First-principles data

With PBEsol on rescaled r2SCAN geometries, we obtain for a free-standing [110] nanowire (d = 0.47 nm) of moly disilicide [#139] (6 atoms per repeat, as Mo2Si4, 300 K, current along the wire) (remark: not checked against measurements; partly reconstructed from the ideal cut; functionals differ widely on its moments; its moments gain little, and may vanish with more k-points; very sensitive to the Fermi level) a ballistic conductance Gb with EF shifted by -0.2 eV of 2.96 G₀, a ballistic conductance Gb with EF shifted by -0.1 eV of 2.67 G₀, a ballistic conductance Gb with EF shifted by +0.1 eV of 1.02 G₀ and a ballistic conductance Gb with EF shifted by +0.2 eV of 1.12 G₀. Calculations on a free-standing [110] nanowire (d = 0.78 nm) of elemental silver [#225] (8 atoms per repeat, 300 K, current along the wire) with PBEsol on rescaled r2SCAN geometries (remark: not checked against measurements) yield a conductance in the ballistic limit of 5.98 G₀, a G_ballistic/A of 0.998 ×10¹⁵ S/m², a ballistic conductance per unit area relative to bulk of 1.08 and a relative conductivity σ/σ_bulk (constant-τ approximation, same τ for both) of 1.03. With PBEsol on rescaled r2SCAN geometries, we obtain for a free-standing [110] nanowire (d = 1.02 nm) of nickel disilicide [#225] (24 atoms per repeat, as Ni8Si16, 300 K, current along the wire) (remark: not checked against measurements) a conductance in the ballistic limit of 6.11 G₀, a G_ballistic/A of 0.576 ×10¹⁵ S/m², a ballistic conductance per unit area relative to bulk of 0.987 and a relative conductivity σ/σ_bulk (constant-τ approximation, same τ for both) of 1.00. Calculations on a free-standing [110] nanowire (d = 1.28 nm) of aluminium [#225] (23 atoms per repeat, 300 K, current along the wire) with DFT (r2SCAN) (remark: not checked against measurements) yield a conductance in the ballistic limit of 23.1 G₀, a G_ballistic/A of 1.38 ×10¹⁵ S/m², a ballistic conductance per unit area relative to bulk of 1.01 and a relative conductivity σ/σ_bulk (constant-τ approximation, same τ for both) of 0.776. Calculations on a free-standing 0.44 nm diameter [110] nanowire of RhSi [P213] (8 atoms per repeat, as Rh4Si4, 300 K, current along the wire) with DFT (r2SCAN) (remark: not checked against measurements; partly reconstructed from the ideal cut) yield a conductance in the ballistic limit of 1.24 G₀, a G_ballistic/A of 0.618 ×10¹⁵ S/m², a ballistic conductance per unit area relative to bulk of 6.30 and a relative conductivity σ/σ_bulk (constant-τ approximation, same τ for both) of 9.10. Calculations on a free-standing 0.46 nm diameter [0001] nanowire of Os [P63/mmc] (5 atoms per repeat, 300 K, current along the wire) with PBEsol on rescaled r2SCAN geometries (remark: not checked against measurements; the relaxation wasn't fully converged; functionals differ widely on its moments) yield a ballistic conductance Gb with EF shifted by -0.2 eV of 3.36 G₀, a ballistic conductance Gb with EF shifted by -0.1 eV of 4.39 G₀, a ballistic conductance Gb with EF shifted by +0.1 eV of 5.43 G₀ and a ballistic conductance Gb with EF shifted by +0.2 eV of 5.29 G₀. With RPBE on rescaled r2SCAN geometries, we obtain for a free-standing 1.28 nm diameter [010] nanowire of NiSi [Pnma] (36 atoms per repeat, as Ni18Si18, 300 K, current along the wire) (remark: not checked against measurements) a ballistic conductance Gb with EF shifted by -0.2 eV of 8.20 G₀, a ballistic conductance Gb with EF shifted by -0.1 eV of 8.41 G₀, a ballistic conductance Gb with EF shifted by +0.1 eV of 7.63 G₀ and a ballistic conductance Gb with EF shifted by +0.2 eV of 8.16 G₀. Calculations on a free-standing [100] nanowire (d = 1.17 nm) of AlIr [#221] (24 atoms per repeat, as Al12Ir12, 300 K, current along the wire) with RPBE on rescaled r2SCAN geometries (remark: not checked against measurements) yield a conductance in the ballistic limit of 11.7 G₀, a G_ballistic/A of 0.822 ×10¹⁵ S/m², a ballistic conductance per unit area relative to bulk of 2.38 and a relative conductivity σ/σ_bulk (constant-τ approximation, same τ for both) of 2.38. Calculations on a free-standing [110] nanowire (d = 0.76 nm) of titanium monoaluminide [#123] (indices of the four-atom cell, 8 atoms per repeat, as Al4Ti4, 300 K, current along the wire) with DFT (r2SCAN) (remark: not checked against measurements; magnetic here, unlike the bulk, perhaps spuriously) yield a ballistic conductance Gb with EF shifted by -0.2 eV of 4.86 G₀, a ballistic conductance Gb with EF shifted by -0.1 eV of 3.46 G₀, a ballistic conductance Gb with EF shifted by +0.1 eV of 2.60 G₀ and a ballistic conductance Gb with EF shifted by +0.2 eV of 3.11 G₀. With DFT (r2SCAN), we obtain for a free-standing [110] nanowire (d = 0.97 nm) of iridium [#225] (14 atoms per repeat, 300 K, current along the wire) (remark: not checked against measurements; magnetic here, unlike the bulk, perhaps spuriously; functionals differ widely on its moments) a ballistic conductance Gb with EF shifted by -0.2 eV of 17.7 G₀, a ballistic conductance Gb with EF shifted by -0.1 eV of 17.3 G₀, a ballistic conductance Gb with EF shifted by +0.1 eV of 15.3 G₀ and a ballistic conductance Gb with EF shifted by +0.2 eV of 17.4 G₀. Calculations on a free-standing 0.8 nm diameter [100] nanowire of Mo2N [I41/amd] (18 atoms per repeat, as Mo12N6, 300 K, current along the wire) with PBEsol on rescaled r2SCAN geometries (remark: not checked against measurements; partly reconstructed from the ideal cut) yield a ballistic conductance Gb with EF shifted by -0.2 eV of 6.93 G₀, a ballistic conductance Gb with EF shifted by -0.1 eV of 6.16 G₀, a ballistic conductance Gb with EF shifted by +0.1 eV of 3.92 G₀ and a ballistic conductance Gb with EF shifted by +0.2 eV of 4.94 G₀. Calculations on a free-standing 0.77 nm diameter [110] nanowire of TaP [I41md] (14 atoms per repeat, as Ta7P7, 300 K, current along the wire) with DFT (r2SCAN) (remark: not checked against measurements; partly reconstructed from the ideal cut) yield a conductance in the ballistic limit of 2.38 G₀, a G_ballistic/A of 0.394 ×10¹⁵ S/m², a ballistic conductance per unit area relative to bulk of 7.29 and a relative conductivity σ/σ_bulk (constant-τ approximation, same τ for both) of 4.56. Calculations on a free-standing [111] nanowire (d = 0.8 nm) of metallic rhodium [#225] (24 atoms per repeat, 300 K, current along the wire) with DFT (r2SCAN) (remark: not checked against measurements; magnetic here, unlike the bulk, perhaps spuriously; very sensitive to the Fermi level) yield a ballistic conductance Gb with EF shifted by -0.2 eV of 5.63 G₀, a ballistic conductance Gb with EF shifted by -0.1 eV of 5.71 G₀, a ballistic conductance Gb with EF shifted by +0.1 eV of 3.76 G₀ and a ballistic conductance Gb with EF shifted by +0.2 eV of 5.04 G₀. Calculations on a free-standing [111] nanowire (d = 0.48 nm) of copper [#225] (10 atoms per repeat, 300 K, current along the wire) with RPBE on rescaled r2SCAN geometries (remark: not checked against measurements; partly reconstructed from the ideal cut) yield a conductance in the ballistic limit of 3.00 G₀, a G_ballistic/A of 1.19 ×10¹⁵ S/m², a ballistic conductance per unit area relative to bulk of 1.12 and a relative conductivity σ/σ_bulk (constant-τ approximation, same τ for both) of 1.07. With RPBE on rescaled r2SCAN geometries, we obtain for a free-standing [100] nanowire (d = 0.47 nm) of gold [#225] (4 atoms per repeat, 300 K, current along the wire) (remark: not checked against measurements) a conductance in the ballistic limit of 3.00 G₀, a G_ballistic/A of 1.32 ×10¹⁵ S/m², a ballistic conductance per unit area relative to bulk of 1.57 and a relative conductivity σ/σ_bulk (constant-τ approximation, same τ for both) of 0.990. Calculations on a free-standing 0.75 nm diameter [111] nanowire of CoSi [P213] (32 atoms per repeat, as Co16Si16, 300 K, current along the wire) with DFT (r2SCAN) (remark: not checked against measurements; partly reconstructed from the ideal cut; a lower magnetic state may have been missed; magnetic here, unlike the bulk, perhaps spuriously; gapped, so only thermal carriers conduct and the value is very unsure) yield a conductance in the ballistic limit of 0.237 G₀, a G_ballistic/A of 0.0414 ×10¹⁵ S/m², a ballistic conductance per unit area relative to bulk of 0.614, a relative conductivity σ/σ_bulk (constant-τ approximation, same τ for both) of 0.512 and a majority-spin fraction of the ballistic conductance of 91 %. Calculations on a free-standing [101̄0] nanowire (d = 0.46 nm) of tungsten monocarbide [#187] (8 atoms per repeat, as W4C4, 300 K, current along the wire) with DFT (r2SCAN) (remark: not checked against measurements; partly reconstructed from the ideal cut; gapped, so only thermal carriers conduct and the value is very unsure) yield a conductance in the ballistic limit of 0.000 G₀, a G_ballistic/A of 0.000 ×10¹⁵ S/m², a ballistic conductance per unit area relative to bulk of 0.0001 and a relative conductivity σ/σ_bulk (constant-τ approximation, same τ for both) of 0.000. With RPBE on rescaled r2SCAN geometries, we obtain for a free-standing [100] nanowire (d = 0.47 nm) of ruthenium monosilicide [#221] (4 atoms per repeat, as Ru2Si2, 300 K, current along the wire) (remark: not checked against measurements) a conductance in the ballistic limit of 3.36 G₀, a G_ballistic/A of 1.50 ×10¹⁵ S/m², a ballistic conductance per unit area relative to bulk of 3.38 and a relative conductivity σ/σ_bulk (constant-τ approximation, same τ for both) of 1.34. Calculations on a free-standing [110] nanowire (d = 0.49 nm) of ruthenium monoaluminide [#221] (6 atoms per repeat, as Al3Ru3, 300 K, current along the wire) with DFT (r2SCAN) (remark: not checked against measurements; partly reconstructed from the ideal cut; magnetic here, unlike the bulk, perhaps spuriously; functionals differ widely on its moments; its moments gain little, and may vanish with more k-points) yield a ballistic conductance Gb with EF shifted by -0.2 eV of 0.902 G₀, a ballistic conductance Gb with EF shifted by -0.1 eV of 1.48 G₀, a ballistic conductance Gb with EF shifted by +0.1 eV of 1.11 G₀ and a ballistic conductance Gb with EF shifted by +0.2 eV of 2.01 G₀. With r2SCAN on rescaled PBEsol geometries, we obtain for a free-standing 0.73 nm diameter [100] nanowire of Co [Fm-3m] (14 atoms per repeat, 300 K, current along the wire) (remark: not checked against measurements) a ballistic conductance Gb with EF shifted by -0.2 eV of 6.31 G₀, a ballistic conductance Gb with EF shifted by -0.1 eV of 6.11 G₀, a ballistic conductance Gb with EF shifted by +0.1 eV of 6.88 G₀ and a ballistic conductance Gb with EF shifted by +0.2 eV of 5.85 G₀. Calculations on a free-standing [110] nanowire (d = 0.94 nm) of nickel monoaluminide [#221] (24 atoms per repeat, as Al12Ni12, 300 K, current along the wire) with RPBE on rescaled r2SCAN geometries (remark: not checked against measurements) yield a conductance in the ballistic limit of 8.57 G₀, a G_ballistic/A of 0.921 ×10¹⁵ S/m², a ballistic conductance per unit area relative to bulk of 0.924 and a relative conductivity σ/σ_bulk (constant-τ approximation, same τ for both) of 0.704. With RPBE on rescaled r2SCAN geometries, we obtain for a free-standing [110] nanowire (d = 1.34 nm) of niobium metal [#229] (36 atoms per repeat, 300 K, current along the wire) (remark: not checked against measurements; functionals differ widely on its moments; the k-mesh may miscount a channel) a conductance in the ballistic limit of 12.1 G₀, a G_ballistic/A of 0.660 ×10¹⁵ S/m², a ballistic conductance per unit area relative to bulk of 0.360, a relative conductivity σ/σ_bulk (constant-τ approximation, same τ for both) of 0.140 and a majority-spin fraction of the ballistic conductance of 50 %. With PBEsol on rescaled r2SCAN geometries, we obtain for a free-standing 1.46 nm diameter [111] nanowire of PtAl [P213] (98 atoms per repeat, as Al49Pt49, 300 K, current along the wire) (remark: not checked against measurements; the k-mesh may miscount a channel) a ballistic conductance Gb with EF shifted by -0.2 eV of 7.12 G₀, a ballistic conductance Gb with EF shifted by -0.1 eV of 7.24 G₀, a ballistic conductance Gb with EF shifted by +0.1 eV of 6.12 G₀ and a ballistic conductance Gb with EF shifted by +0.2 eV of 7.56 G₀. Calculations on a free-standing [100] nanowire (d = 1.2 nm) of cobalt disilicide [#225] (48 atoms per repeat, as Co16Si32, 300 K, current along the wire) with DFT (r2SCAN) (remark: not checked against measurements; magnetic here, unlike the bulk, perhaps spuriously; functionals differ widely on its moments; its moments gain little, and may vanish with more k-points) yield a conductance in the ballistic limit of 4.62 G₀, a G_ballistic/A of 0.317 ×10¹⁵ S/m², a ballistic conductance per unit area relative to bulk of 0.400, a relative conductivity σ/σ_bulk (constant-τ approximation, same τ for both) of 0.189 and a majority-spin fraction of the ballistic conductance of 58 %.